wurtzite ZnO (space group P63mc), Si on Zn's site next to a vacancy of Zn, charge +1, spin 1/2, about C1 symmetry, nucleus: Zn with 4 O at 1.94 to 2.00 Å, 2.0 Å from the atom with the most spin, the lower in isotropic coupling's size of 2 such by HSE06 hybrid DFT -> zinc-67 nuclear quadrupole coupling constant (NQCC) 17.4 MHz, η_Q 0.47, N↑ − N↓ in the atom's Voronoi cell 0.004 electrons, site-projected net spin of s character (PAW sphere) -0.004 electrons, p contribution to the site's PAW-sphere spin magnetisation -0.006 electrons, N_d↑ − N_d↓ in the atom's PAW sphere 0.015 electrons
InGaZnO4 (space group #10), complex of substitutional N on the O site and an In monovacancy (N_O–V_In), Ga and Zn ordered in rows, charge 0, spin 1, on the In site with 6 O at a mean 2.19 Å and the O site with 1 Ga and 3 In at a mean 2.15 Å, about C1 symmetry, nucleus: Zn with 4 O at 1.94 to 2.19 Å and 1 N at 2.13 Å, 2.13 Å from the atom with the most spin by PBEsol on HSE06 geometries -> zinc-67 nuclear quadrupole coupling constant (NQCC) 11.9 MHz, N↑ − N↓ in the atom's Voronoi cell 0.065 electrons
diamond cubic Si, complex of substitutional Zn and an interstitial H atom (Zn_Si–H_i), charge 0, spin 1/2, about C1 symmetry, nucleus: Zn with 1 H at 1.75 Å and 3 Si at 2.33 to 2.39 Å, part of the defect, 2.39 Å from the atom with the most spin by DD-PBE0 on HSE06 geometries (remark: probably depends on the cell's size; the sign means little, as η is near 1) -> zinc-67 nuclear quadrupole coupling constant (NQCC) -36.6 MHz